SnHfGeSiO8 (Pm, no. 6) was studied in PBEsol, where its m_e* equals 0.32 m₀.
OsRuP4 (P21/c) was studied in PBEsol, where its Ru–neighbour distance averaged over the 6 closest atoms equals 2.357 Å and its Os–neighbour distance averaged over the 6 closest atoms equals 2.360 Å.
Within PBE+D3(BJ), an In2GaP3(100) slab (I-4m2, no. 119) (film 8.1 angstroms in thickness) is found to have a computed band gap of 1.20 eV.
Within rSCAN, a neutral chromium monovacancy in TiCrC2 (R-3m, no. 166) (28-atom supercell) is found to have a D(E) averaged from about 0.4 eV below to about 0.4 eV above E_F of 0.469 states/eV per atom.